Computed values

F on O's site in amorphous In-Ga-Zn oxide (In:Ga:Zn = 3:1:2), at an O site originally bonded to Ga at 1.85 Å, Zn at 2.02 Å, Zn at 2.05 Å, In at 2.11 Å by r²SCAN (remark: a learned potential made the glass; not checked against measurements; one site in one model) → Fermi level, counted upwards from the conduction band minimum, at which the ion takes two electrons and parts into a neutral O vacancy and a distant ion (charge +1) 0.71 eV
fluorine incorporated in place of oxygen in an amorphous In-Zn-O network (In-to-Zn ratio of 1 to 3), O site, d(O–Zn) = 1.92, 1.96, 1.99, 2.02 Å in the pristine structure by r²SCAN (remark: a learned potential made the glass; not checked against measurements; one site in one model; includes a lasting rearrangement of the glass) → Fermi level, counted upwards from the conduction band minimum, at which the ion takes two electrons and parts into a neutral O vacancy and a distant ion (charge +1) 0.94 eV
F occupying the oxygen site in a-InGaZnO4, where the host O had bonds of 1.86 Å to Ga, 1.97 Å to Zn and 2.21 Å to In by HISS (remark: a learned potential made the glass; not checked against measurements; one site in one model; includes a lasting rearrangement of the glass) → Fermi level, counted upwards from the conduction band minimum, at which the ion takes two electrons and parts into a neutral O vacancy and a distant ion (charge +1) 0.32 eV
Cl on O's site in amorphous In-Ga oxide (In:Ga = 1:2), at an O site originally bonded to Ga at 1.94 Å, Ga at 1.97 Å, In at 2.19 Å by r²SCAN (remark: a learned potential made the glass; not checked against measurements; one site in one model) → Fermi level, counted upwards from the conduction band minimum, at which the ion takes two electrons and parts into a neutral O vacancy and a distant ion (charge +1) 1.05 eV
fluorine incorporated in place of oxygen in an amorphous In-Ga-O network (In-to-Ga ratio of 1 to 1), at an O site with original Ga–O bond lengths of 1.85, 1.88 and 2.04 Å by HSE06 (relaxed in HSE06) (remark: a learned potential made the glass; not checked against measurements; one site in one model; includes a lasting rearrangement of the glass) → Fermi level, counted upwards from the conduction band minimum, at which the ion takes two electrons and parts into a neutral O vacancy and a distant ion (charge +1) 0.89 eV
Cl on O's site in amorphous In-Ga-Zn oxide (In:Ga:Zn = 3:2:1), at an O site originally bonded to Ga at 1.97 Å, In at 2.12 Å, In at 2.19 Å, In at 2.22 Å by DD-PBE0 (remark: a learned potential made the glass; not checked against measurements; one site in one model) → Fermi level, counted upwards from the conduction band minimum, at which the ion takes two electrons and parts into a neutral O vacancy and a distant ion (charge +1) -0.10 eV
F on O's site in amorphous In2O3, at an O site originally bonded to In at 2.05 Å, In at 2.11 Å, In at 2.20 Å, In at 2.23 Å by HSE06 (relaxed in HSE06) (remark: a learned potential made the glass; not checked against measurements; one site in one model) → Fermi level, counted upwards from the conduction band minimum, at which the ion takes two electrons and parts into a neutral O vacancy and a distant ion (charge +1) 1.11 eV
Cl on O's site in amorphous In-Ga-Zn oxide (In:Ga:Zn = 3:1:1), at an O site originally bonded to Ga at 1.87 Å, In at 2.18 Å, In at 2.25 Å, In at 2.30 Å by HSE06 (relaxed in HSE06) (remark: a learned potential made the glass; not checked against measurements; one site in one model) → Fermi level, counted upwards from the conduction band minimum, at which the ion takes two electrons and parts into a neutral O vacancy and a distant ion (charge +1) 0.38 eV
fluorine incorporated in place of oxygen in an amorphous Ga-Zn-O network (Ga-to-Zn ratio of 2 to 1), at an O site with original Ga–O bond lengths of 1.89, 1.93 and 1.96 Å by HSE06 (relaxed in HSE06) (remark: a learned potential made the glass; not checked against measurements; one site in one model; includes a lasting rearrangement of the glass) → Fermi level, counted upwards from the conduction band minimum, at which the ion takes two electrons and parts into a neutral O vacancy and a distant ion (charge +1) 0.47 eV
F_O in amorphous In-Ga-Zn-O (In:Ga:Zn = 4:2:3), site: O, original bond lengths: O–Ga 1.89 and 1.92 Å, O–In 2.29 and 2.30 Å by DD-PBE0 (remark: a learned potential made the glass; not checked against measurements; one site in one model) → Fermi level, counted upwards from the conduction band minimum, at which the ion takes two electrons and parts into a neutral O vacancy and a distant ion (charge +1) 0.59 eV
F_O in amorphous In-Ga-Zn-O (In:Ga:Zn = 1:1:2), mean over 3 sites with 1 In + 1 Ga + 2 Zn around the replaced O by HSE (remark: a learned potential made the glass; not checked against measurements) → Fermi level, counted upwards from the conduction band minimum, at which the ion takes two electrons and parts into a neutral O vacancy and a distant ion (charge +1) 0.20 eV
Cl on O's site in amorphous In-Ga-Zn oxide (In:Ga:Zn = 1:3:2), at an O site originally bonded to Ga at 1.85 Å, In at 2.09 Å, In at 2.09 Å by HSE06 (relaxed in HSE06) (remark: a learned potential made the glass; not checked against measurements; one site in one model) → Fermi level, counted upwards from the conduction band minimum, at which the ion takes two electrons and parts into a neutral O vacancy and a distant ion (charge +1) 0.25 eV
F_O in amorphous In-Ga-Zn-O (In:Ga:Zn = 5:1:6), at an O site with original In–O bond lengths of 2.14, 2.20 and 2.21 Å by HISS (remark: a learned potential made the glass; not checked against measurements; one site in one model) → Fermi level, counted upwards from the conduction band minimum, at which the ion takes two electrons and parts into a neutral O vacancy and a distant ion (charge +1) 0.29 eV
F on O's site in amorphous In-Ga-Zn oxide (In:Ga:Zn = 1:3:6), at an O site originally bonded to Ga at 1.87 Å, Zn at 1.97 Å, Zn at 2.05 Å, Zn at 2.05 Å by HISS (remark: a learned potential made the glass; not checked against measurements; one site in one model; includes a lasting rearrangement of the glass) → Fermi level, counted upwards from the conduction band minimum, at which the ion takes two electrons and parts into a neutral O vacancy and a distant ion (charge +1) 0.22 eV
F_O in amorphous In-Ga-Zn-O (In:Ga:Zn = 2:1:1), at an O position whose bonds measured 1.83 and 1.88 Å to Ga and 2.12 Å to In before the defect was introduced by HSE06 (relaxed in HSE06) (remark: a learned potential made the glass; not checked against measurements; one site in one model) → Fermi level, counted upwards from the conduction band minimum, at which the ion takes two electrons and parts into a neutral O vacancy and a distant ion (charge +1) 0.59 eV
Cl on O's site in amorphous In-Ga-Zn oxide (In:Ga:Zn = 2:1:2), at an O site originally bonded to Zn at 2.01 Å, In at 2.08 Å, In at 2.19 Å, In at 2.24 Å by HSE06 (relaxed in HSE06) (remark: a learned potential made the glass; not checked against measurements; one site in one model) → Fermi level, counted upwards from the conduction band minimum, at which the ion takes two electrons and parts into a neutral O vacancy and a distant ion (charge +1) 0.09 eV
fluorine incorporated in place of oxygen in an amorphous In-Zn-O network (In-to-Zn ratio of 1 to 1), O site with d(O–Zn) = 1.93 Å and d(O–In) = 2.11, 2.13, 2.62 Å in the defect-free cell by HSE (remark: a learned potential made the glass; not checked against measurements; one site in one model) → Fermi level, counted upwards from the conduction band minimum, at which the ion takes two electrons and parts into a neutral O vacancy and a distant ion (charge +1) 0.63 eV
Cl on O's site in amorphous In-Ga oxide (In:Ga = 1:5), mean over sites by HSE06 (relaxed in HSE06) (remark: a learned potential made the glass; not checked against measurements; the sites that gave a value needn't be typical) → Fermi level, counted upwards from the conduction band minimum, at which the ion takes two electrons and parts into a neutral O vacancy and a distant ion (charge +1) 0.44 eV
Cl_O in amorphous In-Ga-Zn-O (In:Ga:Zn = 2:3:1), on O site, pre-defect bond distances to Ga/In/In = 1.83/2.01/2.33 Å by HISS (remark: a learned potential made the glass; not checked against measurements; one site in one model) → Fermi level, counted upwards from the conduction band minimum, at which the ion takes two electrons and parts into a neutral O vacancy and a distant ion (charge +1) -0.63 eV
chlorine incorporated in place of oxygen in an amorphous Ga-Zn-O network (Ga-to-Zn ratio of 1 to 5), O site with d(O–Ga) = 1.82 Å and d(O–Zn) = 1.94, 2.07, 2.11 Å in the defect-free cell by HSE06 (relaxed in HSE06) (remark: a learned potential made the glass; not checked against measurements; one site in one model) → Fermi level, counted upwards from the conduction band minimum, at which the ion takes two electrons and parts into a neutral O vacancy and a distant ion (charge +1) -0.32 eV